DFT results

crystal; space group; method; remark; ZrCl2–HfCl2 mixing energy (Fmm2 endmembers as reference) [meV/atom]
ordered Hf0.5Zr0.5Cl2; Pm; optB88-vdW; doubtful: it includes the strain energy of another functional's geometry; -0.293